SrPdAuGe2 (F222) by DFT (PBEsol) -> DOS within ~0.4 eV of EF 0.449 states/eV per atom, max. Γ phonon freq. (computed cell) 213.0 1/cm
Ta4CuNi2 (Cmmm) by hybrid DFT (HSE06) -> DOS within ~0.4 eV of EF 0.682 states/eV per atom, shear modulus (VRH average) 110.0 GPa, VRH Young's modulus 281.4 GPa, max. Γ phonon freq. (computed cell) 315.0 1/cm, Ta4Cu3–Ta4Ni3 mixing energy (P6/mmm endmembers as reference) 22.07 meV per atom, Voigt-Reuss-Hill Poisson ratio ν_VRH 0.280
Ta3P5 (Cmcm), ε_biax = +3% in the (010) plane, all other strains zero by TM -> DOS within ~0.4 eV of EF 0.539 states/eV per atom, energy relative to the unstrained structure 17.23 meV per atom, average in-plane stress (σxx + σyy)/2 (tensile > 0) 4.897 GPa
In3GaPSb3 (Amm2) by DFT-LDA -> DOS within ~0.4 eV of EF 0.133 states/eV per atom
Zr2In (P6_3/mmc) by DFT (r2SCAN) -> DOS within ~0.4 eV of EF 0.965 states/eV per atom
ZnHf2In3 (P2/m) by DFT (PBEsol) -> DOS within ~0.4 eV of EF 0.390 states/eV per atom, max. Γ phonon freq. (computed cell) 186.6 1/cm
Nb3WO8 (Pm-3m), ε = +2.4% along [111], all other strain components zero by DFT (r2SCAN) -> DOS within ~0.4 eV of EF 1.117 states/eV per atom, energy relative to the unstrained structure 6.232 meV per atom, uniaxial tensile stress (negative in compression) 8.290 GPa
Hf4SiGe3 (Pm) by SCAN -> DOS within ~0.4 eV of EF 0.266 states/eV per atom
Rb2KPdCl4F2 (C2/m) by DFT (r2SCAN) -> DOS within ~0.4 eV of EF 0.284 states/eV per atom, max. Γ phonon freq. (computed cell) 503.9 1/cm
Sc6CoO12 (R-3) by hybrid DFT (HSE06) -> DOS within ~0.4 eV of EF 0.109 states/eV per atom, near-EF spin polarization -89.85 %
LaCoGe (P4/nmm) by PBEsol+SOC -> DOS within ~0.4 eV of EF 0.903 states/eV per atom, maximum local spin moment 0.702 Bohr magnetons, largest absolute orbital contribution to an atom's magnetic moment 0.043 Bohr magnetons
ZnTa3B8 (P6/mmm) by rev-vdW-DF2 -> DOS within ~0.4 eV of EF 0.236 states/eV per atom
Ca4Cu4SbAs3 (I4mm), at 10 GPa by r²SCAN+D4 -> DOS within ~0.4 eV of EF 0.098 states/eV per atom
TaTi2Ni6Al3 (Immm) by LDA (VWN) -> DOS within ~0.4 eV of EF 0.745 states/eV per atom
Ta2CoRh3 (P-1) by DFT (r2SCAN) -> DOS within ~0.4 eV of EF 0.622 states/eV per atom, max. Γ phonon freq. (computed cell) 237.1 1/cm, TaRh2–TaCo2 mixing energy (C2/m endmembers as reference) 37.92 meV per atom
BaGa3In (Fmm2) by DFT (PBEsol) -> DOS within ~0.4 eV of EF 0.297 states/eV per atom